Sb substituting for Ir at an intrinsic stacking fault (ISF) on (111) in Ir (iridium) (space group Fm-3m) was studied in r2SCAN, where its Bader charge of Sb at the site nearest the fault plane equals 1.03 e, its d<sub>min</sub>(Sb–X) at the site nearest the fault plane, X = any neighboring atom equals 2.754 Å, its antimony Bader net charge away from the fault (bulk-like site) equals 1.03 e, its distance between Sb and its closest neighboring atom, far from the fault equals 2.751 Å and its relaxation volume far from the fault equals 5.0 Å^3.
An ordered monolayer of the sulfonic acid C4H10O3S (R-SO3H → RSO3* + ½ H2, R = butyl) on bare Cu(111) was studied in r2SCAN+rVV10 on rev-vdW-DF2 geometries (remark: not checked against measurements; a small difference, which magnifies errors), where its ΔE<sub>rxn</sub> per additional molecule for a coverage change from 3.64 to 4.55 nm⁻² (exothermic if negative) equals -1.8 eV and its ΔE<sub>rxn</sub> per additional molecule for a coverage change from 4.55 to 5.21 nm⁻² (exothermic if negative) equals -1.3 eV.
An arsenic self-interstitial (As<sub>i</sub>) in zincblende gallium monoarsenide (most stable configuration of each charge state) was studied in r2SCAN, where its lowest principal value of the elastic dipole tensor for q = -1, E<sub>F</sub> = E<sub>VBM</sub> (positive = expansive) equals 8.9 eV, its second-largest principal value of the elastic dipole tensor P<sub>ij</sub> at q = -1 with the Fermi level at the valence band edge (positive sign for expansion) equals 12.4 eV and its maximum principal elastic dipole, charge -1, E<sub>F</sub> − E<sub>VBM</sub> = 0 (positive for expansion) equals 17.6 eV.
Within rev-vdW-DF2, TiF3 (space group Pm-3m) (remark: open d shells are described poorly without a U) is found to have a nearest-neighbour F-F distance of 2.776 Å and a minimum F-Ti distance of 1.963 Å.
gaseous RuF(CO) (name: carbonylfluororuthenium) was studied in ωB97M-V//ωB97X-D3(BJ) (remark: not checked against measurements; not a one-electron transition, so may not be a spectrum's first strong band), where its vertical ionization energy equals 9.50 eV.
Al(HP<sub>2</sub>O<sub>7</sub>)(OH)(H<sub>2</sub>O)<sub>3</sub>⁻ (aq) (octahedral, singlet, ligand bound by 2 phosphoryl O, protonated at phosphoryl O; ligand, in any protonation state: pyrophosphate) was studied in B3LYP-D4/C-PCM with no outer waters, where its bond length r(O-H) at the H bearing the most positive charge equals 0.972 Å, its zero point energy E<sub>ZP</sub> equals 349.8 kJ mol⁻¹ and its coordination number of the Al center equals 6.
Within BEEF-vdW on rescaled rev-vdW-DF2 geometries, substitutional S on one Si site 2.7 Å below the Si-terminated IrSi(011) surface (unit cell with b < a < c) (remark: the same calculation in rev-vdW-DF2 missed its lab check on pure metals; reference state: a whole plane shifted sideways, so it may depend on the slab's size) is found to have an E<sub>segr</sub> from a like site at 4.5 Å depth to this site (negative if exothermic) of 0.46 eV.
a free-standing (010) slab of nonpolar orthorhombic (Pbcn) Hf<sub>0.5</sub>Zr<sub>0.5</sub>O<sub>2</sub> with 6 cation layers (clean slab, Hf and Zr on alternating planes, indexed to a 4.9 × 5.7 × 5.2 Å bulk cell) was studied in r2SCAN+rVV10 (remark: not checked against measurements), where its layer-averaged bond length for cation layer 1 (layer 1 at the face with the higher vacuum level) equals 2.042 Å, its layer-averaged bond length for cation layer 2 (layer 1 at the face with the higher vacuum level) equals 2.087 Å, its layer-averaged bond length for cation layer 3 (layer 1 at the face with the higher vacuum level) equals 2.089 Å, its layer-averaged bond length for cation layer 4 (layer 1 at the face with the higher vacuum level) equals 2.089 Å, its layer-averaged bond length for cation layer 5 (layer 1 at the face with the higher vacuum level) equals 2.087 Å and its layer-averaged bond length for cation layer 6 (layer 1 at the face with the higher vacuum level) equals 2.044 Å.